Simulation summary

According to rVV10, a two-dimensional (2D) nanosheet of NiTeS (P3m1, trigonal) (4-layer slab) has a cleavage energy Ecl of 0.9 J/m².
According to r2SCAN+D3(BJ), a two-dimensional (2D) nanosheet of InSiTe₃ (P-31m, trigonal) (1 layer thick) has a cleavage energy Ecl of 0.3 J/m².
At the rVV10 level, a two-dimensional (2D) nanosheet of V₃S₂ (I4/mmm, tetragonal) (1 layer thick) shows a cleavage energy Ecl of 0.6 J/m².
At the HSE06+D3 level, a two-dimensional (2D) nanosheet of Sb₂STe₂ (P2/m, monoclinic) (3-layer slab) shows a cleavage energy Ecl of 0.2 J/m².
At the HSE06+D3 level, a sheet of Y2GeCl2 (R-3m) (3 layers) shows a cleavage energy Ecl of 0.2 J/m².
At the rVV10 level, a sheet of TaMoReSe6 (Cm) (3 layers) shows a cleavage energy Ecl of 0.5 J/m².
At the PET-OMat-S+D3(BJ) (machine-learned potential) level, a two-dimensional (2D) nanosheet of HfSn₂S₄Se₂ (C2/m, monoclinic) (1 layer thick) shows a cleavage energy Ecl of 0.3 J/m².
At the r2SCAN+rVV10 level, a two-dimensional (2D) nanosheet of Ge₃Te₄ (R-3m, rhombohedral) (2-layer slab) (remark: doubtful) shows a cleavage energy Ecl of 0.4 J/m².
According to optB88-vdW, a two-dimensional (2D) nanosheet of Ag₂CrBr₆ (R-3, rhombohedral) (2-layer slab) (remark: doubtful) has a cleavage energy Ecl of 0.4 J/m².
At the PET-MAD-S 1.6+D3(BJ) (machine-learned potential) level, a two-dimensional (2D) nanosheet of Cd₂SnBr₆ (C2/m, monoclinic) (2-layer slab) shows a cleavage energy Ecl of 0.2 J/m².
According to r2SCAN+D3(BJ), a two-dimensional (2D) nanosheet of ZrSnS₂Te₂ (Pm, monoclinic) (3-layer slab) (remark: doubtful) has a cleavage energy Ecl of 0.4 J/m².
According to HSE06+D3, a two-dimensional (2D) nanosheet of ordered TlOCl₀.₅Br₀.₅ (Pmm2, orthorhombic) (1 layer thick) has a cleavage energy Ecl of 0.2 J/m².
At the r2SCAN+rVV10 level, a two-dimensional (2D) nanosheet of PbI₂ (P3m1, trigonal) (1 layer thick) shows a cleavage energy Ecl of 0.2 J/m².
At the r2SCAN+D3(BJ) level, a two-dimensional (2D) nanosheet of GaAlSe₃ (Cmc2₁, orthorhombic) (3-layer slab) shows a cleavage energy Ecl of 0.3 J/m².
According to rVV10, a two-dimensional (2D) nanosheet of C₂N₂H₅Cl (Cmc2₁, orthorhombic) (3-layer slab) has a cleavage energy Ecl of 0.4 J/m².
At the rVV10 level, a two-dimensional (2D) nanosheet of MnSeTe (P3m1, trigonal) (3-layer slab) shows a cleavage energy Ecl of 0.5 J/m².
According to r2SCAN+rVV10, a two-dimensional (2D) nanosheet of Pb₂ZnO₂Cl₂ (C2/m, monoclinic) (1 layer thick) has a cleavage energy Ecl of 0.4 J/m².
At the r2SCAN+D3(BJ) level, a two-dimensional (2D) nanosheet of Mo₂ReSe₆ (Cm, monoclinic) (1 layer thick) shows a cleavage energy Ecl of 0.5 J/m².
At the HSE06+D3 level, a two-dimensional (2D) nanosheet of ordered SnS₁.₅Se₀.₅ (C2/m, monoclinic) (1 layer thick) shows a cleavage energy Ecl of 0.2 J/m².
At the r2SCAN+D3(BJ) level, a two-dimensional (2D) nanosheet of NbMoS₃Se (Pm, monoclinic) (1 layer thick) shows a cleavage energy Ecl of 0.5 J/m².
According to PET-OMat-S+D3(BJ) (machine-learned potential), a sheet of PbZnSeTe (P3m1) (1 layer) has a cleavage energy Ecl of 0.4 J/m².
According to r2SCAN+D3(BJ), a two-dimensional (2D) nanosheet of InGeTe₃ (P-31m, trigonal) (1 layer thick) has a cleavage energy Ecl of 0.3 J/m².
At the r2SCAN+D3(BJ) level, a two-dimensional (2D) nanosheet of Sn₂TeSe₆ (C2/m, monoclinic) (1 layer thick) shows a cleavage energy Ecl of 0.3 J/m².
According to r2SCAN+rVV10, a two-dimensional (2D) nanosheet of ordered In₀.₅Al₀.₅Cl₃ (C2, monoclinic) (1 layer thick) has a cleavage energy Ecl of 0.2 J/m².
According to PET-OMAD-S+D3(BJ) (machine-learned potential), a two-dimensional (2D) nanosheet of Bi₂S₂Te (R3m, rhombohedral) (2-layer slab) has a cleavage energy Ecl of 0.7 J/m².
According to PET-MAD-S 1.6+D3(BJ) (machine-learned potential), a two-dimensional (2D) nanosheet of AlSCl (P3m1, trigonal) (2-layer slab) has a cleavage energy Ecl of 0.4 J/m².
According to rVV10, a two-dimensional (2D) nanosheet of ordered HfS₁.₆Se₀.₄ (C2/m, monoclinic) (1 layer thick) has a cleavage energy Ecl of 0.4 J/m².
According to MACE-MPA-0+D3(BJ) (machine-learned potential), a two-dimensional (2D) nanosheet of Sb₂SeTe₂ (P-1, triclinic) (1 layer thick) has a cleavage energy Ecl of 0.5 J/m².
At the rVV10 level, a sheet of NiS6F2 (C2/m) (2 layers) (remark: not the ground state) shows a cleavage energy Ecl of 0.5 J/m².
At the rVV10 level, a two-dimensional (2D) nanosheet of MnPdO₄ (C2/m, monoclinic) (1 layer thick) (remark: not the ground state) shows a cleavage energy Ecl of 0.4 J/m².
According to HSE06+D3, a two-dimensional (2D) nanosheet of SbS₂ (C2/m, monoclinic) (2-layer slab) has a cleavage energy Ecl of 0.4 J/m².
According to rVV10, a two-dimensional (2D) nanosheet of ordered Hf₀.₅Zr₀.₅SeTe (Pm, monoclinic) (1 layer thick) has a cleavage energy Ecl of 0.4 J/m².